Simulation summary

aqueous cleavage of the Si-H bond of Si(OSiH3)(SiH3)2-H (a cluster model of silicon's native oxide) by HF with H3O⁺, microsolvated by 3 additional H2O, c(preassociated etchant) = 1 mol/L, associative path / LC-ωPBE-D3(BJ)/SMD//B3LYP-D4 (remark: this method missed its lab check; the change with temperature is unreliable) / log10 of the Eyring rate constant per bond (s⁻¹) at 80 °C and 1 M preassociated etchant: -2.0
OH⁻-mediated Si–O bond scission in the SiO₂ model cluster Si(OSiH₃)F₂-OSiH₃ in water, microsolvated with 1 extra H2O, 1 mol·L⁻¹ etchant, associative (via adduct) / r2SCAN-D4/SMD//B3LYP-D4 (remark: this method missed its lab check; the change with temperature is unreliable; with so few waters the barrier may be far off) / log10 of the Eyring rate constant per bond (s⁻¹) at 80 °C and 1 M etchant: 4.0